LiMnSb (P4/nmm), Sn substituting for Sb, 1 in 8; PBEsol+DMFT; largest lasting moment of a d shell in the paramagnet 4.721 μB; largest instantaneous moment of a d shell 4.752 μB
FeCo4Ni2 (Cm); PBEsol+DMFT; largest lasting moment of a d shell in the paramagnet 1.278 μB; largest instantaneous moment of a d shell 2.177 μB; mass enhancement of the quasiparticles 2.221
Hf3FeCo2 (P-3m1), neutral Fe vacancy, 36-atom cell; PBEsol+DMFT; largest lasting moment of a d shell in the paramagnet 0.665 μB; largest instantaneous moment of a d shell 1.736 μB
B2 iron monosilicide; PBEsol+DMFT; largest lasting moment of a d shell in the paramagnet 0.121 μB; largest instantaneous moment of a d shell 1.552 μB
cubic CrRh3 (#221), Cd-for-Cr substitution, 1 in every 8 substituted; PBEsol+DMFT; largest lasting moment of a d shell in the paramagnet 1.843 μB; largest instantaneous moment of a d shell 2.706 μB
monoclinic Hf2Ni2Zn3 (#12); PBEsol+DMFT; largest lasting moment of a d shell in the paramagnet 0.046 μB; largest instantaneous moment of a d shell 0.996 μB; mass enhancement of the quasiparticles 1.068
spinel GeCu2O4 (I41/amd), Mn substituting for Cu, 1 in 8; PBEsol+DMFT (remark: not the ground state); largest lasting moment of a d shell in the paramagnet 4.690 μB; largest instantaneous moment of a d shell 4.720 μB
trigonal SrRuFeO6(11-20) surface (#149), 10.1 Å thin film; PBEsol+DMFT; largest lasting moment of a d shell in the paramagnet 3.649 μB; largest instantaneous moment of a d shell 3.789 μB
tetragonal TiWCo3Al3 (#115), Hf-for-W substitution, 1 in every 4 substituted; PBEsol+DMFT; largest lasting moment of a d shell in the paramagnet 0.479 μB; largest instantaneous moment of a d shell 1.663 μB
cubic Fe5Al8 (#217), Sn-for-Fe substitution (12-fold site), 1 in every 10 substituted; PBEsol+DMFT; largest lasting moment of a d shell in the paramagnet 1.278 μB; largest instantaneous moment of a d shell 1.994 μB
tetragonal ScFe4Si2(001) surface (#136), 7.4 Å thin film; PBEsol+DMFT; largest lasting moment of a d shell in the paramagnet 1.586 μB; largest instantaneous moment of a d shell 2.244 μB; mass enhancement of the quasiparticles 2.826
Y2MnPt3Al4 (P-4m2), neutral Al vacancy (site 2 of 3), 30-atom cell; PBEsol+DMFT; largest lasting moment of a d shell in the paramagnet 3.346 μB; largest instantaneous moment of a d shell 3.528 μB
orthorhombic CuSiO3 (copper metasilicate) (#51), Li-for-Si substitution, 12.5% Li substitution; PBEsol+DMFT (remark: not the ground state); largest lasting moment of a d shell in the paramagnet 0.956 μB; largest instantaneous moment of a d shell 0.986 μB
CoNi2CuAl4 (P4mm); PBEsol+DMFT; largest lasting moment of a d shell in the paramagnet 0.278 μB; largest instantaneous moment of a d shell 1.326 μB
orthorhombic Zr3MoSi2 (#26); PBEsol+DMFT; largest lasting moment of a d shell in the paramagnet 0.095 μB; largest instantaneous moment of a d shell 1.773 μB
monoclinic BaLaNiBiO6 (#8); PBEsol+DMFT; largest lasting moment of a d shell in the paramagnet 0.205 μB; largest instantaneous moment of a d shell 1.278 μB
tetragonal CoPt2(100) surface (#139), 6.7 Å thin film; PBEsol+DMFT; largest lasting moment of a d shell in the paramagnet 1.822 μB; largest instantaneous moment of a d shell 2.009 μB
orthorhombic Ag3VTe4 (#31); PBEsol+DMFT; largest lasting moment of a d shell in the paramagnet 0.189 μB; largest instantaneous moment of a d shell 1.939 μB
FePt5Zn4 (P4/mmm), (110) surface, 4.0 Å film; PBEsol+DMFT; largest lasting moment of a d shell in the paramagnet 2.862 μB; largest instantaneous moment of a d shell 2.975 μB
monoclinic Sc2MnNi2 (#12); PBEsol+DMFT; largest lasting moment of a d shell in the paramagnet 3.294 μB; largest instantaneous moment of a d shell 3.485 μB
rhombohedral HfNb2Cr2N5 (#160); PBEsol+DMFT; largest lasting moment of a d shell in the paramagnet 2.498 μB; largest instantaneous moment of a d shell 2.817 μB
tetragonal Ta2Mn(001) surface (#139), 4.8 Å thin film; PBEsol+DMFT; largest lasting moment of a d shell in the paramagnet 0.670 μB; largest instantaneous moment of a d shell 1.889 μB; mass enhancement of the quasiparticles 1.726
D019 TiCo3(10-10) surface, 8.7 Å thin film; PBEsol+DMFT; largest lasting moment of a d shell in the paramagnet 0.733 μB; largest instantaneous moment of a d shell 1.627 μB; mass enhancement of the quasiparticles 1.777
tetragonal MoFe4 (#87); PBEsol+DMFT; largest lasting moment of a d shell in the paramagnet 1.536 μB; largest instantaneous moment of a d shell 2.223 μB
Sc2Co3Ga (P63/mmc), (10-10) surface, 8.6 Å film; PBEsol+DMFT; largest lasting moment of a d shell in the paramagnet 0.722 μB; largest instantaneous moment of a d shell 1.523 μB; mass enhancement of the quasiparticles 1.829
NbCrTe5 (P21/m), (010) surface, 5.7 Å film; PBEsol+DMFT; largest lasting moment of a d shell in the paramagnet 4.028 μB; largest instantaneous moment of a d shell 4.159 μB
trigonal V3Mo5N8 (#164), neutral Mo vacancy (site 2 of 3), periodic cell with 32 atoms; PBEsol+DMFT; largest lasting moment of a d shell in the paramagnet 0.274 μB; largest instantaneous moment of a d shell 1.722 μB
hexagonal Ni2PTe2 (#194), Al-for-Ni substitution, 1 in every 12 substituted; PBEsol+DMFT; largest lasting moment of a d shell in the paramagnet 0.073 μB; largest instantaneous moment of a d shell 1.019 μB
cubic RhPtSi (#216), Zn-for-Pt substitution, 1 in every 8 substituted; PBEsol+DMFT; largest lasting moment of a d shell in the paramagnet 0.039 μB; largest instantaneous moment of a d shell 1.166 μB
CrCoPt2 (I4/mmm); PBEsol+DMFT (remark: not the ground state); largest lasting moment of a d shell in the paramagnet 2.996 μB; largest instantaneous moment of a d shell 3.401 μB
orthorhombic V2NbMoS8 (#44), Ti-for-vanadium substitution, 1 in every 4 substituted; PBEsol+DMFT; largest lasting moment of a d shell in the paramagnet 0.690 μB; largest instantaneous moment of a d shell 1.853 μB
tetragonal Co2Fe(101) surface (#140), 5.1 Å thin film; PBEsol+DMFT; largest lasting moment of a d shell in the paramagnet 2.665 μB; largest instantaneous moment of a d shell 2.841 μB